First-principles data

When Pm-3m HfRu(110) on I4/mmm Ba2ZrO4(001) is calculated with r2SCAN+rVV10, the shortest distance across is 2.12 Å and the interface dipole is 3.85 eV.

When TbZn (100) on an InSb (110) substrate is calculated with r2SCAN+rVV10, the shortest distance across is 2.97 Å and the interface dipole is -1.28 eV.

When δ-NbN (100) on an InGaZnO4 (11-20) substrate is calculated with r2SCAN+rVV10, the shortest distance across is 2.03 Å and the interface dipole is -0.906 eV.

We ran r2SCAN+rVV10 on Sc2Si2O7 (110) on a Si (100) substrate, fit 2 and found that its shortest distance across is 1.77 Å and its interface dipole is -0.862 eV.

When Nb (110) on a cubic LaAlO3 (110) substrate is calculated with r2SCAN+rVV10, the shortest distance across is 2.16 Å and the interface dipole is 1.63 eV.

We ran r2SCAN+rVV10 on NiAs (10-10) on an YAlO3 (100) substrate and found that its shortest distance across is 2.93 Å and its interface dipole is -0.495 eV.

When ScNi2 (111) on a SnWO4 (010) substrate is calculated with r2SCAN+rVV10, the shortest distance across is 1.99 Å and the interface dipole is -0.955 eV.

We ran r2SCAN+rVV10 on I4/mcm Ta2Si(101) on Cmce FeSi2(110) and found that its shortest distance across is 2.36 Å and its interface dipole is -0.680 eV.

We ran r2SCAN+rVV10 on Pm-3m RuAl(110) on P63/mmc AgAlO2(10-10) and found that its shortest distance across is 1.87 Å and its interface dipole is 0.323 eV.

We ran r2SCAN+rVV10 on PtIn2 (111) on a Ba2Bi2O5 (10-1) substrate and found that its shortest distance across is 2.27 Å and its interface dipole is 2.01 eV.

We ran r2SCAN+rVV10 on NiSb2 (110) on a CaZrO3 (001) substrate and found that its shortest distance across is 1.98 Å and its interface dipole is 1.42 eV.

We ran r2SCAN+rVV10 on AuSn (0001) on a Xe (111) substrate and found that its shortest distance across is 3.79 Å and its interface dipole is 0.510 eV.

We ran r2SCAN+rVV10 on Fm-3m Au(110) on Ia-3 Lu2O3(110) and found that its shortest distance across is 2.25 Å and its interface dipole is 1.71 eV.

We ran r2SCAN+rVV10 on TaN (10-10) (P-62m) on a MgO (100) substrate, fit 2 and found that its shortest distance across is 2.12 Å.

When Au (110) on a Cu2HgSiS4 (010) substrate is calculated with r2SCAN+rVV10, the shortest distance across is 2.44 Å and the interface dipole is 0.194 eV.

We ran r2SCAN+rVV10 on LaSn3 (100) on an AuBr (001) substrate and found that its shortest distance across is 2.86 Å and its interface dipole is -2.00 eV.